{"formula": "tetragonal InAl₂P₂As", "sg": "I4̄m2", "xc": "HSE", "ΔHf [eV/atom]": -0.56}